Calculated properties

When a neutral Te-on-Nb antisite in ZrNbTe4 (P-3m1) (24-atom cell) is calculated with r2SCAN+D3(BJ), the density of states within about 0.4 eV of the Fermi energy is 0.479 states/eV per atom.

When Zn replacing In (site 1 of 2) in Ca₂In₃ (No. 43) (1 in 18) is calculated with vdW-DF-cx, the density of states within about 0.4 eV of the Fermi energy is 0.504 states/eV per atom.